Calculated properties

Calculations on the bilayer of WSSe (S-W-Se from the bottom) over WSSe (Se-W-S from the bottom) at the stacking midway between AbA BcB and AbA CaC (at +4% biaxial strain, sites lettered from the bottom, anions in capitals) with HSE06-D3(BJ) on r2SCAN+rVV10 geometries (remark: not checked against measurements; sensitive to the layer spacing, which this method didn't relax) yield an E − E(AbA BcB) of 29.19 meV per unit cell.
Calculations on a bilayer of H-MoSeTe (Se-Mo-Te from the bottom) on H-MoSeTe (Te-Mo-Se from the bottom) in AbA AbA stacking (sites lettered from the bottom, anions in capitals) with r2SCAN+rVV10 (remark: not checked against measurements) yield an E − E(AbA BcB) of 85.66 meV per unit cell and a vdW gap d_vdW (atomic plane to atomic plane) of 3.844 Å.